DFT results

Task: estimate the PET-OMat-S+D3(BJ) (machine-learned potential) result for a sheet of BiSb3Te6 (Pm) (1 layer).
Answer: formation enthalpy -0.1 eV atom⁻¹

Q: What does LDA give for monoclinic NiCo2PtGe4 (Pm) (remark: doubtful: it includes the strain energy of another functional's geometry)?
A: The formation enthalpy is -0.4 eV atom⁻¹.

Task: estimate the r2SCAN result for AgBSe2 (I-42d).
Answer: formation enthalpy -0.1 eV atom⁻¹

Task: estimate the LDA result for orthorhombic Sc4CS3 (Cmmm) (remark: doubtful: it includes the strain energy of another functional's geometry).
Answer: formation enthalpy -1.8 eV atom⁻¹